First-principles data

At the PBE level, the tantalum niobium nitride Ta2NbN3 (R32) shows a mixing enthalpy with respect to P-6m2 TaN and P-6m2 NbN of -3.232 meV per atom.